Calculated properties

When the reaction In-O-H* + AlMe3 → In-O-AlMe2* + CH4 (next cycle's ligand exchange; following O-H* + InMe3 → O-InMe2* + CH4 and then O-InMe2* + H2O → O-InMe(OH)* + CH4 and then O-InMe(OH)* + H2O → O-In(OH)2* + CH4; the grafted In is bonded to one O and one OH of the surface) on OH-terminated α-cristobalite SiO<sub>2</sub>(101) with 4.9 OH nm⁻² as single silanols (calculated in a cell of 1.63 square nanometers) is calculated with rev-vdW-DF2//r²SCAN+rVV10 (remark: not checked against measurements; the starting surface has a lower form), the adsorption energy before reaction (negative if bound) is -1.70 eV, the reaction energy (from the separated reactants to the separated products) is -2.12 eV, the reaction energy (from the separated reactants to the adsorbed products, before desorption) is -2.28 eV and the desorption energy of the gaseous product is 0.16 eV.